First-principles data

Within HSE06-D3(BJ) on r2SCAN+rVV10 geometries, one O2 molecule on free-standing monolayer 1H-WS2 with two S vacancies, one in each face and as close as they can be (remark: r2SCAN+rVV10 missed its lab check on the few such cases measured; one such state, which may not be the lowest) is found to have an energy relative to the free gas (dissociated and chemisorbed) of -8.82 eV.
Within rev-vdW-DF2 on r2SCAN+rVV10 geometries, one H2 molecule on free-standing monolayer h-BN with a single N vacancy (the relaxed defect's two sides differ, and one is called the upper) (remark: r2SCAN+rVV10 missed its lab check on the few such cases measured; one such state, which may not be the lowest) is found to have an energy relative to the free gas (dissociated and chemisorbed) of -1.32 eV.
Within HSE06-D3(BJ) on r2SCAN+rVV10 geometries, one H2O molecule on free-standing graphene with a divacancy (remark: r2SCAN+rVV10 missed its lab check on the few such cases measured; bonds of the sheet break open; one such state, which may not be the lowest) is found to have an energy relative to the free gas (dissociated and chemisorbed) of -4.95 eV.
Within HSE06-D3(BJ) on r2SCAN+rVV10 geometries, one H2O molecule on free-standing pristine hexagonal bilayer SiO2 (remark: r2SCAN+rVV10 missed its lab check on the few such cases measured; partly strain, at r2SCAN+rVV10's lattice constant) is found to have an energy relative to the free gas (at the transition state for passing through) of 0.242 eV, a barrier to pass through the sheet from its physisorption well of 0.39 eV and a barrier from its well within the opening to the highest point of its way through of 0.45 eV.
Within RPBE-D3(0) on r2SCAN+rVV10 geometries, one O2 molecule on free-standing monolayer 1H-MoS2 with one S vacancy in the upper face (remark: r2SCAN+rVV10 missed its lab check on the few such cases measured; bonds of the sheet break open; one such state, which may not be the lowest) is found to have an energy relative to the free gas (dissociated and chemisorbed) of -2.90 eV.
Within RPBE-D3(0) on r2SCAN+rVV10 geometries, a pristine free-standing hexagonal SiO2 bilayer with one He atom on it (remark: r2SCAN+rVV10 missed its lab check on the few such cases measured; partly strain, at r2SCAN+rVV10's lattice constant) is found to have an energy relative to the free gas (at the transition state for passing through) of 0.116 eV, a barrier to pass through the sheet from its physisorption well of 0.152 eV and a barrier from its well within the opening to the highest point of its way through of 0.155 eV.
one Ne atom on free-standing monolayer 1H-WS2 with two S vacancies, one in each face and as close as they can be was studied in RPBE-D3(0) on r2SCAN+rVV10 geometries (remark: r2SCAN+rVV10 missed its lab check on the few such cases measured; bonds of the sheet break open; new bonds form within the sheet; partly strain, at r2SCAN+rVV10's lattice constant), where its energy relative to the free gas (at the transition state for passing through) equals 7.19 eV and its barrier to pass through the sheet from its physisorption well equals 7.26 eV.
Within rev-vdW-DF2 on r2SCAN+rVV10 geometries, one He atom on free-standing monolayer h-BN with a ten-atom hole (two fused rings) whose 8 rim atoms each carry one H (the relaxed defect's two sides differ, and one is called the upper) (remark: r2SCAN+rVV10 missed its lab check on the few such cases measured; partly strain, at r2SCAN+rVV10's lattice constant) is found to have an energy relative to the free gas (at the transition state for passing through) of 0.032 eV and a barrier to pass through the sheet from its physisorption well on the upper side of 0.057 eV.